Simulation summary

OH⁻-induced splitting of Ge(OH)F$_{2}$-SiH$_{3}$ (SiGe model cluster) at its Ge–Si bond under aqueous conditions, 1 M etchant, 3 more waters treated explicitly, associative channel by LC-ωPBE-D3(BJ)/SMD//B3LYP-D4 (remark: this method missed its lab check; ωB97M-V's barriers for Ge and SiGe are far above those from measured etch rates) -> ΔG‡ at 25 °C (maximum rise in G from the reactants or any prior minimum) 159.0 kJ mol⁻¹, log10(k$_{Eyring}$/s⁻¹) per bond at 25 °C with 1 mol/L etchant -15.1